First-principles data

At the PBEsol ΔSCF on r2SCAN geometries level, B on C's site next to Be on Si's site in 4H-SiC (P63mc) (4H polytype, charge -1, on the C site with 4 Si at 1.89 Å and the Si site with 4 C at 1.89 to 1.90 Å, atom: Be with 3 C at 1.80 Å, part of the defect) (remark: such values missed their lab check, which had only other elements) shows a core-level Be 1s binding-energy shift (relative to Be on Si's site at charge -2) of 1.00 eV. At the r2SCAN ΔSCF level, the In_Ga–Be_Ga center in monoclinic Ga2O3 (charge -1, on the Ga site with 4 O at 1.84 to 1.87 Å and the Ga site with 6 O at 1.94 to 2.07 Å, atom: Be with 4 O at 1.65 to 1.80 Å, part of the defect) (remark: such values missed their lab check, which had only other elements) shows a core-level Be 1s binding-energy shift (relative to Be on Ga's site at charge -1) of -0.07 eV. At the HSE06 ΔSCF on r2SCAN geometries level, the O_P–Be_In center in InP (charge +2, atom: Be with 1 O at 1.50 Å and 2 P at 2.14 Å, part of the defect) (remark: such values missed their lab check, which had only other elements; one k-point can split like atoms by about 0.3 eV) shows a core-level Be 1s binding-energy shift (relative to Be on In's site at charge -1) of 0.91 eV. At the PBEsol ΔSCF on r2SCAN geometries level, the O_C–Be_C center in cubic diamond (C) (charge 0, atom: Be with 3 C at 1.63 Å and 1 O at 1.68 Å, part of the defect) (remark: such values missed their lab check, which had only other elements; one k-point can split like atoms by about 0.3 eV) shows a core-level Be 1s binding-energy shift (relative to Be on C's site at charge -2) of 3.44 eV.